| compound | space group | theory | remark | largest spin moment on one atom [μB] |
|---|---|---|---|---|
| Na2NiO2 | R-3m | DFT-HSE06 | doubtful: it relaxed to a cell whose proportions differ from the given one's by over 8% | 1.730 |
| AcCuSeO₆ | P312 | mBEEF | - | 0.961 |